Computed values

Cu (space group Fm-3m), (650) surface, unreconstructed, vicinal to (110)
functional: RPBE on rescaled PBEsol geometries
remark: not checked against measurements
vacuum work function: 4.2 eV
measured: Cu (Fm-3m): work function = 4.59 eV

CoSi₂ (cobalt disilicide), (153)-oriented surface, fluorite structure, unreconstructed, stoichiometric, vicinal to (111), terraces terminated by a complete Si-Co-Si trilayer, second most stable edge termination in PBEsol at mid-range chemical potentials, lowest-coordinated atom 5-fold Si
functional: r2SCAN+rVV10 on rescaled PBEsol geometries
remark: not checked against measurements
vacuum work function: 5.1 eV